Relaxed structures from a DFT study of Sn on Al's site at the threading mixed (a+c) dislocation in AlN (P63mc)

They can include metastable forms and reference structures, such as a clean host or a free molecule. Learned potentials proposed many of the starting structures, and made any amorphous part.

The defect in the dipole's cell (Al335N336Sn, charge +1), relaxed in r2SCAN:
672
Lattice="18.421 -18.8895 1.8583 18.7425 18.8895 -2.6399 0 0 9.9566" pbc="T T T"
N 22.888 11.659 -1.554
N 16.702 11.747 -1.482
Al 27.485 7.247 -1.395
N 19.824 11.701 -1.436
N 15.287 14.511 -1.384
Al 25.934 9.861 -1.268
N 18.454 14.423 -1.263
N 21.545 14.379 -1.292
Al 24.43 7.214 -1.077
Al 13.5 9.941 -1.15
Al 26.06 4.584 -1.038
Al 15.111 7.204 -1
Al 22.87 9.876 -1.004
Al 24.455 12.524 -1.026
N 20.374 17.098 -0.989
N 17.286 17.157 -0.986
Al 18.257 7.216 -0.887
Al 21.363 7.205 -0.912
Al 16.652 9.922 -0.947
Al 19.782 9.898 -0.899
Al 15.136 12.657 -0.945
Al 27.872 2.027 -0.78
Al 16.833 4.515 -0.797
Al 19.954 4.521 -0.768
Al 23.029 4.524 -0.839
Al 18.294 12.602 -0.807
Al 21.4 12.572 -0.832
Al 34.488 0.967 -0.66
Al 31.401 1.207 -0.748
Al 24.834 1.852 -0.67
Al 29.569 -0.52 -0.552
Al 18.679 1.82 -0.576
Al 21.763 1.821 -0.598
Al 16.943 15.332 -0.619
Al 20.058 15.283 -0.59
Al 23.585 -0.881 -0.374
Al 26.652 -0.81 -0.383
N 31.996 4.73 -0.327
Al 18.893 18.007 -0.287
Al 25.458 -3.571 -0.098
Al 9.437 0.451 -0.076
Al 33.496 3.704 -0.108
N 30.397 -4.279 -0.011
Al 6.546 0.774 0.049
N 7.099 4.414 -0.015
Al 28.646 -3.48 0.122
Al 3.489 0.863 0.054
Al 27.192 -6.253 0.196
Al 13.18 -3.682 0.236
N 8.841 7.101 0.307
Al 5.436 3.535 0.386
N 28.955 4.631 0.358
N 10.378 4.269 0.482
N 27.451 7.241 0.486
N 10.412 9.919 0.465
Al 30.361 -6.134 0.554
N 8.714 -4.666 0.63
Al 8.623 3.431 0.602
N 25.899 9.878 0.616
Al 11.768 -6.369 0.713
Sn 30.643 3.589 0.731
Al 7.202 6.206 0.703
N 11.969 7.117 0.656
N 7.168 -7.274 0.79
N 26.045 4.557 0.845
N 24.416 7.211 0.81
N 13.522 9.948 0.767
N 32.62 -1.582 0.876
Al 29.034 6.411 0.917
N 15.127 7.194 0.913
N 22.849 9.889 0.888
N 24.408 12.559 0.862
Al 10.257 -9.014 0.984
Al 10.27 -3.874 0.999
N 13.679 4.41 0.965
Al 10.367 6.122 1.046
N 18.268 7.211 1.017
N 21.364 7.203 0.984
Al 27.474 9.009 1.047
N 16.662 9.929 0.96
N 19.776 9.907 1.001
N 15.151 12.678 0.964
Al 32.208 -3.425 1.073
N 27.927 1.943 1.116
N 16.855 4.495 1.11
N 19.972 4.507 1.132
N 23.039 4.51 1.054
N 18.281 12.623 1.096
N 21.367 12.597 1.064
Al 8.741 -6.413 1.202
N 5.812 -4.575 1.159
N 31.342 1.468 1.178
N 24.865 1.825 1.23
Al 11.941 8.971 1.2
N 29.559 -0.594 1.326
N 34.473 1.033 1.251
N 12.501 1.608 1.328
N 15.607 1.761 1.316
N 18.704 1.801 1.327
N 21.79 1.803 1.303
Al 25.98 6.35 1.318
N 20.006 15.32 1.311
N 16.9 15.361 1.285
Al 27.584 3.733 1.422
Al 13.558 6.256 1.419
Al 24.406 8.988 1.372
Al 13.52 11.78 1.361
N 7.786 -1.97 1.493
N 20.531 -0.907 1.538
N 23.612 -0.9 1.527
N 26.674 -0.842 1.516
Al 12.162 3.437 1.541
Al 22.924 6.31 1.547
Al 15.077 9.022 1.459
Al 22.905 11.654 1.535
N 4.714 -1.837 1.596
N 11.316 -1.336 1.63
N 14.353 -0.998 1.636
N 17.444 -0.919 1.572
Al 34.256 -0.807 1.592
Al 24.598 3.635 1.648
Al 16.714 6.314 1.597
Al 19.836 6.313 1.634
Al 18.219 9.015 1.579
Al 21.328 8.992 1.551
Al 16.689 11.728 1.587
Al 19.823 11.689 1.642
N 18.843 18.05 1.61
N 22.329 -14.388 1.709
N 19.223 -14.337 1.724
Al 7.376 -3.751 1.723
N 22.354 -3.618 1.743
Al 31.308 -0.58 1.746
Al 15.322 3.581 1.719
Al 15.257 14.459 1.678
N 19.253 -3.613 1.76
N 25.487 -3.596 1.81
N 9.411 0.483 1.787
Al 18.448 3.614 1.778
Al 21.542 3.613 1.756
N 33.38 3.786 1.776
Al 18.434 14.392 1.81
Al 21.533 14.356 1.791
Al 18.834 -17.986 1.934
N 16.201 -14.258 1.884
N 20.942 -11.684 1.874
N 24.086 -11.736 1.933
N 22.558 -9.018 1.94
N 20.949 -6.315 1.883
N 24.074 -6.322 1.924
N 16.18 -3.634 1.868
N 6.554 0.815 1.939
Al 23.363 0.916 1.945
Al 26.439 0.984 1.888
Al 29.46 1.207 1.912
N 17.852 -11.637 1.976
N 19.442 -8.987 1.964
N 17.853 -6.304 1.967
Al 4.383 -3.646 1.971
N 28.665 -3.492 2.019
Al 14.128 0.832 2.011
N 3.503 0.894 1.953
Al 17.198 0.897 1.994
Al 20.28 0.906 1.979
Al 33.055 2.008 2.046
N 16.357 -8.97 2.137
N 25.701 -9.028 2.063
N 27.221 -6.267 2.105
N 13.154 -3.761 2.103
Al 17.277 17.115 2.09
Al 20.353 17.069 2.088
Al 20.744 -15.3 2.211
N 14.784 -6.34 2.19
Al 19.022 -1.801 2.214
Al 22.104 -1.802 2.191
Al 25.191 -1.771 2.205
Al 28.271 -1.671 2.209
Al 11.171 0.52 2.174
Al 17.696 -15.262 2.294
N 14.794 -11.591 2.26
Al 15.95 -1.824 2.286
Al 9.479 -1.483 2.329
Al 6.335 -1.02 2.273
Al 3.232 -0.928 2.325
N 5.454 3.57 2.293
Al 22.483 -12.617 2.426
Al 20.822 -4.506 2.384
Al 23.94 -4.501 2.41
Al 12.898 -1.97 2.395
Al 19.388 -12.578 2.452
Al 20.993 -9.9 2.516
N 13.275 -8.973 2.458
Al 19.414 -7.194 2.53
Al 22.514 -7.211 2.502
N 30.409 -6.133 2.476
Al 17.747 -4.501 2.459
N 8.636 3.435 2.491
Al 16.343 -12.522 2.649
Al 17.914 -9.87 2.624
Al 24.112 -9.931 2.561
Al 25.651 -7.201 2.609
N 11.718 -6.345 2.591
Al 27.113 -4.428 2.561
Al 8.188 1.591 2.646
N 7.229 6.225 2.612
N 11.743 -11.606 2.691
Al 16.354 -7.192 2.699
Al 14.722 -4.548 2.657
Al 5.106 1.74 2.651
Al 2.024 1.799 2.653
N 30.467 3.743 2.702
Al 27.252 -9.948 2.756
N 10.143 -3.666 2.77
N 28.964 6.368 2.793
Al 14.857 -9.836 2.889
N 10.211 -9.001 2.865
Al 28.802 -7.123 2.87
Al 32.009 4.666 2.893
N 27.426 8.984 2.931
Al 13.301 -7.203 3.016
N 32.16 -3.418 2.957
Al 7.103 4.374 3.048
N 10.422 6.125 2.968
Al 13.33 -12.451 3.064
N 8.688 -6.366 3.081
Al 11.704 -4.554 3.104
Al 30.432 -4.307 3.075
N 11.976 8.961 3.117
N 25.932 6.314 3.204
Al 11.796 -9.848 3.277
N 27.524 3.674 3.28
N 13.586 6.242 3.33
N 24.37 8.969 3.261
N 13.545 11.792 3.278
N 12.144 3.448 3.433
N 22.888 6.283 3.441
Al 8.812 7.087 3.367
N 15.094 9.021 3.37
N 21.311 8.985 3.447
N 22.888 11.659 3.425
Al 10.264 -7.247 3.453
N 34.217 -0.764 3.481
N 24.547 3.592 3.539
Al 29.069 4.646 3.505
N 16.711 6.301 3.503
N 19.814 6.296 3.535
N 18.218 9.014 3.482
Al 10.384 9.91 3.527
N 16.702 11.747 3.496
N 19.824 11.701 3.542
N 7.277 -3.668 3.589
N 31.3 -0.507 3.596
N 15.301 3.561 3.625
Al 10.423 4.296 3.567
Al 27.483 7.246 3.583
N 15.286 14.511 3.594
Al 8.832 -4.626 3.747
N 18.417 3.588 3.681
N 21.5 3.58 3.655
Al 11.951 7.124 3.717
Al 25.934 9.86 3.71
N 18.453 14.423 3.715
N 21.545 14.378 3.686
N 18.84 -17.95 3.836
N 23.321 0.877 3.846
N 26.413 0.947 3.786
N 29.485 1.272 3.778
Al 13.5 9.941 3.829
Al 7.217 -7.258 3.886
N 4.315 -3.602 3.863
N 14.101 0.798 3.906
N 17.163 0.864 3.893
N 20.239 0.872 3.88
N 33.015 2.052 3.915
Al 26.053 4.585 3.946
Al 24.43 7.214 3.902
Al 32.633 -1.651 3.961
N 11.152 0.551 4.05
Al 13.656 4.452 4.026
Al 15.111 7.203 3.978
Al 16.653 9.922 4.031
Al 22.87 9.876 3.974
Al 24.456 12.523 3.953
Al 15.135 12.657 4.032
N 20.374 17.098 3.99
N 17.287 17.156 3.993
N 20.748 -15.272 4.113
N 18.982 -1.835 4.113
N 22.069 -1.835 4.092
N 25.164 -1.806 4.106
N 28.25 -1.704 4.099
Al 23.027 4.524 4.141
Al 18.257 7.216 4.091
Al 21.363 7.205 4.066
Al 19.782 9.898 4.08
Al 21.4 12.571 4.146
N 17.668 -15.231 4.19
N 15.909 -1.863 4.182
N 9.423 -1.382 4.231
N 6.276 -0.967 4.175
N 3.175 -0.881 4.225
Al 27.869 2.024 4.214
Al 16.833 4.515 4.181
Al 19.953 4.521 4.211
Al 18.294 12.602 4.171
N 19.379 -12.561 4.348
N 22.491 -12.595 4.328
Al 5.827 -4.598 4.256
N 20.793 -4.528 4.284
N 23.927 -4.521 4.317
N 12.88 -2.024 4.274
Al 34.481 0.978 4.329
Al 31.366 1.281 4.278
Al 24.831 1.851 4.313
N 20.985 -9.894 4.416
N 19.388 -7.205 4.427
N 22.505 -7.218 4.405
N 17.705 -4.531 4.352
Al 12.502 1.674 4.399
Al 15.59 1.792 4.39
Al 18.679 1.82 4.403
Al 21.761 1.82 4.382
Al 16.942 15.332 4.358
Al 20.058 15.283 4.388
N 16.31 -12.51 4.535
N 17.887 -9.868 4.516
N 24.122 -9.925 4.468
N 25.663 -7.209 4.522
N 14.661 -4.585 4.541
N 27.118 -4.453 4.476
Al 29.566 -0.514 4.454
N 8.135 1.654 4.537
Al 17.367 -17.041 4.569
N 16.31 -7.209 4.587
Al 7.735 -2.045 4.592
Al 17.425 -0.895 4.649
Al 20.506 -0.89 4.615
Al 23.585 -0.882 4.605
Al 26.652 -0.81 4.597
N 1.974 1.842 4.552
N 5.062 1.787 4.55
N 27.28 -9.955 4.673
Al 4.686 -1.87 4.673
Al 11.287 -1.215 4.725
Al 14.339 -0.954 4.712
Al 18.892 18.008 4.691
Al 19.253 -14.371 4.809
Al 22.349 -14.418 4.784
N 14.812 -9.848 4.774
N 28.837 -7.135 4.789
Al 19.237 -3.595 4.839
Al 22.331 -3.602 4.817
N 31.911 4.701 4.752
N 13.27 -12.482 4.939
N 13.244 -7.232 4.9
Al 25.458 -3.572 4.881
Al 9.436 0.451 4.903
Al 33.439 3.707 4.914
Al 16.222 -14.305 4.98
Al 20.956 -11.698 4.953
Al 24.081 -11.749 5.002
Al 19.451 -8.985 5.046
Al 22.552 -9.017 5.015
Al 20.94 -6.303 4.961
Al 24.054 -6.309 4.997
N 11.62 -4.633 4.973
N 30.395 -4.283 4.968
Al 16.178 -3.606 4.953
Al 6.546 0.774 5.027
Al 3.488 0.864 5.033
N 7.097 4.414 4.963
Al 17.884 -11.653 5.064
Al 25.68 -9.03 5.131
Al 17.857 -6.29 5.051
Al 28.647 -3.481 5.104
N 11.747 -9.874 5.159
Al 16.383 -8.966 5.227
Al 27.192 -6.254 5.175
Al 13.18 -3.682 5.214
N 10.206 -7.278 5.333
Al 14.805 -6.316 5.284
N 8.841 7.101 5.285
Al 14.847 -11.606 5.356
Al 5.433 3.535 5.364
N 28.99 4.641 5.36
N 10.412 9.92 5.443
Al 30.361 -6.135 5.532
N 10.377 4.269 5.46
N 27.442 7.25 5.463
Al 13.318 -8.976 5.553
N 8.714 -4.667 5.608
Al 8.622 3.431 5.58
N 11.968 7.117 5.635
N 25.897 9.881 5.595
Al 11.769 -6.37 5.691
Al 7.201 6.206 5.681
N 13.522 9.947 5.746
Al 11.794 -11.611 5.79
N 7.169 -7.275 5.767
Al 30.57 3.878 5.76
N 26.048 4.56 5.825
N 24.414 7.212 5.789
N 24.407 12.56 5.84
N 32.617 -1.583 5.861
N 13.679 4.41 5.943
Al 29.022 6.415 5.891
N 15.127 7.194 5.891
N 16.662 9.927 5.938
N 22.848 9.889 5.866
N 15.153 12.674 5.942
Al 10.257 -9.015 5.962
Al 10.27 -3.875 5.976
N 23.042 4.509 6.033
Al 10.367 6.122 6.024
N 18.268 7.21 5.995
N 21.364 7.202 5.962
Al 27.471 9.013 6.027
N 19.776 9.907 5.979
N 21.367 12.597 6.042
N 5.812 -4.576 6.137
Al 32.211 -3.418 6.055
N 27.927 1.952 6.096
N 16.855 4.495 6.089
N 19.973 4.507 6.111
N 18.281 12.622 6.074
Al 8.742 -6.413 6.18
N 34.481 1.033 6.233
N 31.387 1.418 6.187
N 24.866 1.825 6.211
Al 11.941 8.971 6.179
N 29.547 -0.545 6.323
N 12.501 1.608 6.307
N 15.608 1.761 6.294
N 18.704 1.801 6.305
N 21.79 1.803 6.282
Al 25.979 6.352 6.297
Al 13.52 11.78 6.339
N 20.007 15.319 6.289
N 16.902 15.358 6.263
Al 27.609 3.744 6.379
Al 13.558 6.256 6.398
Al 15.077 9.021 6.437
Al 24.405 8.989 6.35
N 17.314 -16.998 6.465
N 7.786 -1.97 6.471
N 20.53 -0.907 6.517
N 23.611 -0.901 6.504
N 26.667 -0.84 6.49
Al 12.162 3.437 6.52
Al 22.924 6.309 6.525
Al 21.328 8.992 6.529
Al 22.905 11.654 6.513
N 4.714 -1.837 6.574
N 11.316 -1.336 6.608
N 14.353 -0.997 6.614
N 17.443 -0.919 6.551
Al 34.254 -0.804 6.567
Al 24.605 3.635 6.626
Al 16.714 6.314 6.576
Al 19.836 6.313 6.613
Al 18.219 9.014 6.557
Al 16.691 11.725 6.566
Al 19.823 11.688 6.621
N 18.842 18.048 6.588
N 22.325 -14.388 6.688
N 19.21 -14.338 6.703
Al 7.376 -3.751 6.701
N 19.253 -3.613 6.739
N 22.354 -3.619 6.721
Al 31.312 -0.516 6.699
Al 15.322 3.581 6.697
Al 21.543 3.612 6.734
Al 15.262 14.451 6.656
N 16.18 -3.634 6.846
N 25.486 -3.595 6.789
N 9.41 0.482 6.765
Al 18.449 3.614 6.756
N 33.422 3.778 6.781
Al 18.435 14.39 6.788
Al 21.533 14.355 6.769
Al 18.832 -17.984 6.915
N 16.156 -14.268 6.864
N 20.939 -11.685 6.853
N 24.085 -11.736 6.912
N 19.439 -8.989 6.942
N 22.557 -9.019 6.918
N 17.852 -6.304 6.945
N 20.948 -6.316 6.861
N 24.074 -6.322 6.903
Al 4.383 -3.646 6.949
N 6.554 0.815 6.917
N 3.504 0.893 6.931
Al 23.365 0.916 6.923
Al 26.456 0.99 6.859
Al 29.539 1.339 6.87
N 17.844 -11.641 6.955
N 25.701 -9.027 7.042
N 28.668 -3.481 6.998
Al 14.128 0.832 6.989
Al 17.198 0.897 6.972
Al 20.28 0.906 6.958
Al 33.035 2.006 7.004
N 16.354 -8.972 7.116
N 27.223 -6.264 7.084
N 13.154 -3.76 7.082
Al 17.277 17.111 7.066
Al 20.353 17.068 7.066
Al 20.736 -15.299 7.188
N 14.784 -11.593 7.237
N 14.784 -6.339 7.169
Al 19.021 -1.802 7.192
Al 22.104 -1.802 7.169
Al 25.191 -1.768 7.183
Al 28.276 -1.647 7.174
Al 11.171 0.52 7.153
Al 17.673 -15.259 7.269
Al 15.949 -1.824 7.264
Al 9.48 -1.485 7.307
Al 6.335 -1.021 7.251
Al 3.232 -0.928 7.303
N 5.455 3.57 7.271
Al 19.383 -12.578 7.431
Al 22.481 -12.618 7.404
N 13.273 -8.97 7.437
Al 17.747 -4.502 7.437
Al 20.821 -4.506 7.362
Al 23.94 -4.501 7.388
Al 12.899 -1.969 7.373
Al 20.992 -9.901 7.494
Al 24.111 -9.931 7.539
Al 19.413 -7.195 7.509
Al 22.513 -7.212 7.48
N 30.41 -6.132 7.455
Al 27.116 -4.421 7.537
N 8.636 3.434 7.469
N 30.452 3.75 7.545
Al 16.331 -12.527 7.626
Al 17.911 -9.872 7.602
Al 25.652 -7.199 7.587
N 11.717 -6.344 7.57
Al 14.722 -4.548 7.635
Al 8.188 1.591 7.624
Al 5.107 1.74 7.629
Al 2.024 1.8 7.63
N 7.229 6.225 7.59
N 11.732 -11.593 7.666
Al 27.251 -9.948 7.734
Al 16.353 -7.193 7.677
N 10.143 -3.664 7.747
N 10.208 -8.996 7.844
Al 28.802 -7.122 7.848
Al 32.01 4.647 7.776
N 28.965 6.38 7.772
Al 14.853 -9.838 7.868
N 32.168 -3.43 7.939
N 10.422 6.125 7.946
N 27.425 8.986 7.911
Al 13.315 -12.45 8.044
Al 13.301 -7.202 7.995
Al 7.104 4.374 8.026
N 8.687 -6.364 8.059
Al 11.704 -4.553 8.083
Al 30.433 -4.304 8.05
N 11.976 8.962 8.095
N 27.528 3.675 8.245
N 25.933 6.315 8.184
N 24.37 8.97 8.239
Al 11.793 -9.843 8.258
N 13.586 6.243 8.308
Al 8.812 7.087 8.346
N 15.094 9.021 8.348
N 13.545 11.793 8.256
Al 10.263 -7.244 8.432
N 12.144 3.448 8.412
Al 29.081 4.642 8.427
N 22.889 6.283 8.42
N 21.31 8.985 8.425
N 34.214 -0.772 8.457
N 24.551 3.593 8.518
Al 10.423 4.296 8.545
N 16.711 6.301 8.481
N 19.815 6.296 8.513
N 18.218 9.014 8.46
Al 10.384 9.91 8.505
N 7.277 -3.667 8.567
N 31.289 -0.548 8.571
N 15.301 3.561 8.603
N 21.502 3.58 8.633
Al 8.832 -4.625 8.726
N 18.418 3.588 8.66
Al 11.951 7.125 8.695
N 18.841 -17.949 8.816
N 4.315 -3.601 8.841
N 23.323 0.878 8.824
N 26.421 0.948 8.763
N 29.522 1.31 8.769
Al 7.216 -7.255 8.865
Al 32.632 -1.677 8.919
N 14.101 0.798 8.884
N 17.163 0.864 8.871
N 20.24 0.872 8.858
N 33.018 2.038 8.891
N 11.152 0.551 9.028
Al 13.656 4.452 9.004
N 20.753 -15.272 9.09
N 18.982 -1.835 9.091
N 22.069 -1.834 9.071
N 25.164 -1.804 9.086
N 28.242 -1.696 9.068
N 17.68 -15.228 9.163
Al 5.826 -4.598 9.235
N 15.909 -1.863 9.16
N 9.423 -1.382 9.21
N 6.275 -0.967 9.153
N 3.175 -0.882 9.204
N 19.381 -12.56 9.327
N 22.492 -12.595 9.306
N 17.705 -4.53 9.33
N 20.793 -4.528 9.263
N 23.927 -4.521 9.295
N 12.88 -2.024 9.252
N 20.986 -9.893 9.394
N 24.122 -9.925 9.447
N 19.388 -7.204 9.405
N 22.506 -7.218 9.384
Al 12.502 1.674 9.377
Al 15.59 1.792 9.368
Al 17.366 -17.037 9.545
N 16.314 -12.505 9.512
N 17.889 -9.866 9.494
N 25.663 -7.209 9.5
N 14.661 -4.584 9.519
N 27.119 -4.451 9.453
N 8.136 1.654 9.515
N 1.975 1.841 9.53
N 5.062 1.787 9.529
N 16.31 -7.207 9.565
Al 7.735 -2.044 9.57
Al 17.425 -0.894 9.628
Al 20.506 -0.89 9.594
N 27.28 -9.955 9.651
Al 4.686 -1.87 9.651
Al 11.287 -1.215 9.703
Al 14.339 -0.954 9.69
Al 19.26 -14.37 9.785
Al 22.352 -14.417 9.762
N 14.814 -9.846 9.753
N 28.837 -7.134 9.767
Al 19.238 -3.595 9.817
Al 22.331 -3.601 9.795
N 13.272 -12.467 9.913
Al 20.958 -11.697 9.931
N 13.244 -7.231 9.879
Al 20.94 -6.303 9.939
Al 16.178 -3.606 9.931
Al 16.247 -14.3 9.959
Al 17.887 -11.65 10.041
Al 24.082 -11.749 9.981
Al 19.453 -8.984 10.024
Al 22.552 -9.016 9.993
Al 17.858 -6.289 10.029
Al 24.054 -6.308 9.976
N 11.62 -4.632 9.951
N 11.747 -9.871 10.14
Al 25.681 -9.029 10.109
Al 16.385 -8.965 10.205
Al 14.849 -11.606 10.333
N 10.205 -7.277 10.312
Al 14.805 -6.316 10.263
Al 13.319 -8.975 10.531
Al 11.8 -11.611 10.766
N 17.317 -16.998 11.444
